Compound & System & Functional & Remark & Result \\
\hline
a-Si$_3$N$_4$ with 4.3 NH$_2$/nm² and 4.3 NH/nm² & - & r2SCAN ΔSCF on r2SCAN+rVV10 geometries & its lab check passed, but had no case like this; one small patch, and a learned potential made the glass; the surface is metastable, as it has a lower form & core-level Si 2p3/2 binding energy (interior line, about 5 Å deep, from the vacuum level, calibrated to one measured line) 105.23 eV; core-level N 1s binding energy (interior line, about 5 Å deep, from the vacuum level, calibrated to one measured line) 401.02 eV \\
a free-standing (001) film of 6 cation layers cut from tetragonal (P42/nmc) ZrO2 & indexed on a 3.6 × 3.6 × 5.2 Å cell, with 1 × (O replaced by 2 Cl) on each face per 26 Å² cell & HSE06 on r2SCAN+rVV10 geometries & not checked against measurements; it may have no barrier to the lower form; only metastable; the k-mesh can miss a band edge & ionisation energy (mean of both faces) 8.73 eV; electron affinity (mean of both faces) 4.36 eV; calculated band gap (counting any surface states) 4.38 eV \\
[Co(H$_3$SiO$_4$)(H$_2$O)$_5$]⁺(aq) + H$_3$SiO$_4$⁻(aq) ⇌ [Co(H$_3$SiO$_4$)$_2$(H$_2$O)$_4$](aq) + H$_2$O & ligand, in any protonation state: silicate & PBE0-D3(BJ)/SMD//B3LYP-D4 with 12 explicit outer waters & the same calculation in ωB97M-V/SMD missed its lab check; the method's mean absolute error on like measurements is 2.2 log units & log10 of the binding constant at 25 °C 4.6 \\
elementary step *Al(CH$_3$CH(CH$_2$)CH$_3$)2Br → *Al(CH$_3$CH(CH$_2$)CH$_3$)Br + *CH$_3$CH(CH$_2$)CH$_3$ over the Al-terminated Al$_3$Ti (110) facet & - & optB88-vdW//rev-vdW-DF2 & this method puts whole depositions too far uphill & reaction energy (each species adsorbed separately) -0.28 eV \\